Simulation summary

tetragonal Pt7ZrSi2 (I4/mmm, no. 139) by DFT (r2SCAN) (remark: metallic, and in good metals electrons carry most of the heat) -> Pugh ratio (K/G) 2.64, speed of sound (longitudinal) 4.70 km s⁻¹, transverse wave speed cT 2.36 km s⁻¹, average speed of sound 2.65 km s⁻¹, Debye temperature (ΘD) 314 K, κph,min 0.83 W m⁻¹ K⁻¹
tetragonal AgMg2Sc (I4/mmm, no. 139) by DFT (r2SCAN) (remark: metallic, and in good metals electrons carry most of the heat) -> Pugh ratio (K/G) 2.01, speed of sound (longitudinal) 4.93 km s⁻¹, transverse wave speed cT 2.70 km s⁻¹, average speed of sound 3.01 km s⁻¹, Debye temperature (ΘD) 326 K, κph,min 0.76 W m⁻¹ K⁻¹